Calculated properties

formula  symmetry  case  method  result
monoclinic NiN₂O₂F₄  C2/m  start: HSE06  spin-polarised G0W0@HSE06  margin from the conduction edge up to the lowest empty d level by G0W0 from HSE06 4.11 eV
monoclinic SbSe₃  C2  -  r2SCAN+rVV10  formation energy -0.16 eV/atom